r²SCAN gives TaV4Mo3 [No. 123] a theoretical band gap of 0.00 eV.
HSE06 predicts that BeZnSe2 [Pmc21] has a theoretical band gap of 3.44 eV.
r²SCAN+D3(BJ)+SOC predicts that PtSi2 [No. 58] has a theoretical band gap of 0.00 eV.
evGW0@r²SCAN predicts that K4H2ClBr [No. 10] (at 6 GPa) has a theoretical band gap of 7.51 eV.